First-principles data

* Ga4Te2SeS (space group P3m1): PBE+D3(BJ) heat of formation -0.43 eV/atom